Calculated properties

B atom on the Si dangling-bond site, back-bonded to two Si and one O, near the SiO$_{2}$/Si(001) interface, 1.3 Å into the Si from interface 1; hybrid DFT (HSE06) (remark: one site in one model; not checked against measurements); passivation reaction energy (negative if exothermic) exchanging atoms with α-rhombohedral B and Si (Fermi level at mid-gap of Si) -0.38 eV